## amorphous HfO2 with 6.7 F per nm², reaction F* + Hf(NMe2)4 → NMe2* + HfF(NMe2)3 (Hf(NMe2)4 = tetrakis(dimethylamido)hafnium), 1.19 nm² cell
r²SCAN+rVV10 results
remark: this method missed its lab check on barriers; crowded by its periodic images; one patch of a glass that a learned potential made; the slab has a lower form
activation barrier (from the adsorbed state): 0.52 eV
transition-state energy (relative to the separated reactants): -2.39 eV

## a-SiO2 with an OH site density of 4.1 sites/nm², reaction O-H* + Ru(EtCp)2 → O-Ru(EtCp)* + EtCpH (Ru(EtCp)2 = bis(ethylcyclopentadienyl)ruthenium) at a full inhibitor layer of (dimethylamino)dimethyl(octyl)silane (bound by SiMe2(nOct)(NMe2) + H* → SiC10H23* + C2H7N; 2.8 per nm²), surface cell area 1.45 nm², p = 10 Pa
transition-state theory on HSE06-D3(BJ)//r²SCAN+rVV10 results
remark: not checked against measurements; from a constrained structure, not a true saddle; one patch of a glass that a learned potential made; the slab has a lower form; with estimated vibrations
log10 of the rate constant of the reaction from the adsorbed state in s⁻¹ (250 °C): -66.6

## clean Ru(0001) surface, reaction Ru(acac)3 → C15H20O6Ru* + H* (by C-H scission; Ru(acac)3 = tris(acetylacetonato)ruthenium), 1.57 nm² of surface per supercell
r²SCAN+rVV10 results
remark: this method missed its lab check on barriers; crowded by its periodic images; the adsorbed molecule has a nearly broken bond
activation barrier (from the adsorbed state): 1.27 eV

## TiN(111) with a complete layer of O on the next layer's N sites and H on every third O, carrying the product of O-H* + MoO2Br2 → O-MoO2Br* + HBr, reaction MoO2Br* + H2 → MoHOBr(OH)*, 0.93 nm² of surface per supercell
rev-vdW-DF2//r²SCAN+rVV10 results
remark: not checked against measurements; other bonds change too; the reference surface relaxed to a lower form
reaction energy (from the separated reactants to the adsorbed products): 0.24 eV

## bare W(110), reaction MoCl5 → MoCl4* + Cl* at a full inhibitor layer of FC6H4NH2 (bound by FC6H4NH2 → C6H5NF* + ½ H2; 2.7 per nm²), less one molecule per cell,, 1.48 nm² cell
r²SCAN+rVV10 results
remark: not checked against measurements; the inhibitors move aside, over an unknown barrier
transition-state energy (relative to the separated reactants): -4.93 eV
activation barrier (from the adsorbed state): 0.29 eV
shift of the transition-state energy by the inhibitor (inhibited less uninhibited surface, each at its best site): 1.83 eV
reaction energy (from the separated reactants to the adsorbed products): -6.26 eV

## bare Cu(111), reaction [C8H18O3P]* + Ru(tmm)(CO)3 → [C8H18O3P]Ru(tmm)(CO)2* + CO (Ru(tmm)(CO)3 = tricarbonyl(trimethylenemethane)ruthenium) at a full inhibitor layer of octylphosphonic acid (bound by OctPO3H2 → PC8H18O3* + ½ H2; 5.4 per nm²), 1.48 nm² cell, gas at 10 Pa
transition-state theory on rev-vdW-DF2//r²SCAN+rVV10 results
remark: not checked against measurements; an inhibitor lifts off the surface, over an unknown barrier; from a constrained structure, not a true saddle; the final products' energy is unknown; with estimated vibrations
log10 of the net rate per site in s⁻¹, ignoring competing reactions (150 °C): -76.3
log10 of the net rate per site in s⁻¹, ignoring competing reactions (250 °C): -61.9
log10 of the net rate per site in s⁻¹, ignoring competing reactions (350 °C): -52.1

## amorphous Si3N4 with 4.3×10¹⁴ cm⁻² NH2 and 4.3×10¹⁴ cm⁻² NH, reaction [C6H5O]* + Hf(NMe2)4 → NMe2* + [C6H5O]Hf(NMe2)3 (Hf(NMe2)4 = tetrakis(dimethylamido)hafnium) at a full inhibitor layer of phenol (bound by phenol → C6H5O* + H*; 1.7 per nm²), less one molecule per cell,, surface cell area 1.16 nm², p = 10 Pa
transition-state theory on rev-vdW-DF2//r²SCAN+rVV10 results
remark: not checked against measurements; from a constrained structure, not a true saddle; its edge-sharing tetrahedra may be unusually reactive; one patch of a glass that a learned potential made; the slab has a lower form; with estimated vibrations
log10 of the net rate per site in s⁻¹, ignoring competing reactions (150 °C): -10.6
log10 of the net rate per site in s⁻¹, ignoring competing reactions (250 °C): -9.7
log10 of the net rate per site in s⁻¹, ignoring competing reactions (350 °C): -9.1

## amorphous Si2N2O surface terminated with 1.7 NH2, 3.4 OH and 3.4 NH groups per nm², bis(ethylcyclopentadienyl)ruthenium adsorbed on a full inhibitor layer of (dimethylamino)trimethylsilane (bound by SiMe3(NMe2) + H* → SiC3H9* + C2H7N; 2.5 per nm²), 1.18 nm² of surface per supercell
transition-state theory on HSE06-D3(BJ)//r²SCAN+rVV10 results
remark: not checked against measurements; one patch of a glass that a learned potential made; the slab has a lower form; with estimated vibrations
Arrhenius activation energy of molecular desorption (250 °C): 0.59 eV
log10 of the rate constant of molecular desorption in s⁻¹ (150 °C): 11.1
log10 of the rate constant of molecular desorption in s⁻¹ (250 °C): 12.5